Compound  Case  Theory  Remark  Decadic logarithm of the forward rate constant in 1/s, corrected for zero-point energy, at 125 °C  Decadic logarithm of the forward rate constant in 1/s, corrected for zero-point energy, at 400 °C  log10 of the backward rate constant in s⁻¹, including ZPE correction, at 125 °C  log10 of the backward rate constant in s⁻¹, including ZPE correction, at 400 °C
threefold-coordinated Si atom bonded to two Si and one O, close to the SiO<sub>2</sub>/Si(001) interface  1.2 Å into the Si from interface 1, total charge 0, reaction: Si• + H2 → Si-H + H  RPBE + transition-state theory with a kT/h prefactor  one path at one site in one model; the released atom ends up bonded, not free; the same calculation in HSE06 missed its lab check  3.3  7.4  1.0  6.1
Si_3≡C• defect near the interface of SiO<sub>2</sub> on the polar faces of 4H-SiC  0.8 Å into the 4H-SiC from interface 2, the C face, (000-1), of 4H-SiC against SiO2, total charge 0, reaction: C-H → bare C + H on a nearby anion  HSE06 + transition-state theory with a kT/h prefactor  one path at one site in one model; this method missed its lab check  -22.1  -7.6  7.1  9.7